r2SCAN with HSE06 band edges gives the point defect V_K in KH₄F₅ (I4₁/a, No. 88) (remark: further charges may be stable) a number of unpaired spins in charge state 0 of 1 and a number of unpaired spins in charge state -1 of 0.00.
r2SCAN predicts that C_Al-Mg_Al in alpha-Al₂O₃ has a pairing energy for C_Al•• + Mg_Al× -> (C_Al–Mg_Al)•• (positive if bound) of 0.92 eV, a pairing energy for C_Al• + Mg_Al× -> (C_Al–Mg_Al)• (positive if bound) of 0.95 eV, a pairing energy for C_Al• + Mg_Al′ -> (C_Al–Mg_Al)× (positive if bound) of 0.83 eV, a pairing energy for C_Al× + Mg_Al′ -> (C_Al–Mg_Al)′ (positive if bound) of 0.36 eV and a pairing energy for C_Al′ + Mg_Al′ -> (C_Al–Mg_Al)′′ (positive if bound) of -0.05 eV.
HSE06 gives the point defect Mn_Si in BaSi₆ON₈ (Imm2, No. 44) (8e site (0.2, 0.34, 0.97)) an E(+1/0) - E_VBM of 1.14 eV, a donor ionization energy (+1/0) of 4.48 eV, an acceptor ionization energy (0/−1) of 1.96 eV, an E_CBM - E(0/−1) of 3.66 eV, an E(−1/−2) - E_VBM of 2.76 eV and an E_CBM - E(−1/−2) of 2.87 eV.
r2SCAN gives the (100) surface of MgP2 (P43212) (ending in 2 P over Mg) a work function Φ of 4.31 eV.